Computed values

Task: estimate the r²SCAN+rVV10 result for C2H2 adsorbed on hydroxylated monoclinic HfO2(-111), with 2.3 terminal OH and 2.3 bridging OH per nm² (coverage 0.76 per nm², intact) (remark: a bond of the surface opens).
Answer: minimum C-Hf distance between adsorbate C and surface Hf 2.27 Å, minimum C-O distance between adsorbate C and surface O 1.41 Å, largest change in C–C bond distance upon adsorption 0.129 Å and largest C-H bond length change upon adsorption 0.028 Å